DFT results

r²SCAN run on cubic Hg3(AsO4)Br (P213, No. 198) finished: Vzz at the As nucleus = -4.58 ×10²¹ V/m², EFG asymmetry (As) = 0.00, As quadrupolar coupling constant CQ (absolute value) = 34.5 MHz, highest NQR transition frequency for As = 17.2 MHz, Vzz at the Br nucleus = -4.66 ×10²¹ V/m², EFG asymmetry (Br) = 0.00
r²SCAN run on rhombohedral Bi2CdPtO6 (R3, No. 146) finished: ab-plane effective electron mass = 0.64 m₀, conduction-band effective mass along c = 0.67 m₀
r²SCAN run on tetragonal Sr5Pt2Ag (I4/mcm, No. 140) finished: Drude plasma frequency = 2.40 eV, vF,rms = 3.31 ×10⁵ m/s, figure of merit ρ0λ = 30.5 ×10⁻¹⁶ Ω m², smallest principal plasma frequency = 2.19 eV, maximum plasma energy ħω_p = 2.78 eV, ρλ product along the best axis = 22.9 ×10⁻¹⁶ Ω m²
r²SCAN run on SrTiRhP2 (I-4m2) finished: lightness in the CIE L*a*b* color space = 70, a* = -5, CIE b* = 1, CIELAB chroma C* = 5
r2SCAN+rVV10 run on orthorhombic ZrSnSeS3 (Pmn21, No. 31) finished: CBM effective mass = 0.54 m₀
r²SCAN run on Ag5AuSn (C2/c) finished: N(EF) with SOC = 0.29 per eV per atom
r2SCAN+rVV10 run on rhombohedral Zr2AsTe2 (R-3m, No. 166) finished: unscreened Drude ħω_p = 3.57 eV, lowest of the three principal unscreened plasma energies = 1.84 eV, first (lowest) plasmon energy = 17.67 eV, solar absorptance αs (opaque) = 57 %, luminous transmittance T_lum for a 10 nm thin film = 37 %, hyperbolic window width = 0.09 eV
r²SCAN run on orthorhombic CrCoIr2 (Pmmn, No. 59) finished: N(EF) with SOC = 0.57 per eV per atom, cohesive energy with SOC = 5.36 eV/atom
r2SCAN+rVV10 run on trigonal EuMg5Bi2Sb2 (P-3m1, No. 164) finished: magnitude of the Eu spin magnetic moment with spin-orbit coupling = 6.87 μB, total spin magnetic moment with spin-orbit coupling = 6.98 μB per formula unit
r²SCAN run on hexagonal LaPt2Sn (P63/mmc, No. 194) finished: wavelength of the reflectance dip = 560 nm, reflectivity at the bottom of the spectral dip = 32 %
r²SCAN run on hexagonal Zr3IrPdAuZn3 (P-6, No. 174) finished: lightness in the CIE L*a*b* color space = 80, a* = -3, CIE b* = 1, CIELAB chroma C* = 3
r2SCAN+U run on lithiophilite (lithium manganese(II) phosphate) finished: Mn quadrupolar coupling constant CQ (absolute value) = 29.2 MHz, highest NQR transition frequency for Mn = 8.58 MHz, Vzz at the P nucleus = -1.65 ×10²¹ V/m², EFG asymmetry (P) = 0.43
r2SCAN+rVV10 run on Tl2MnTi2Se6 (C2/m) finished: shortest Ti–Se bond length = 2.57 angstrom, shortest Mn–Se bond length = 2.65 angstrom, shortest Tl–Se bond length = 3.19 angstrom
r²SCAN run on SrNiCu3 (Cmcm) finished: hyperbolic window width = 0.00 eV, mean imaginary dielectric constant ε₂ due to interband transitions at wavelengths of 800 to 2500 nm = 45
r²SCAN run on monoclinic Y2UPu3N6 (C2/m, No. 12) finished: energy above the ground-state hull = 0.0 meV per atom, E_coh = 6.08 eV/atom, mass density = 11.36 g/cm³, ΔHf (incl. SOC) = -1.749 eV/atom
r2SCAN+rVV10 run on monoclinic C16H6CoN10 (P21/c, No. 14) finished: Vzz at the Co nucleus = 11.8 ×10²¹ V/m², EFG asymmetry (Co) = 0.50, Co quadrupolar coupling constant CQ (absolute value) = 120 MHz, highest NQR transition frequency for Co = 25.0 MHz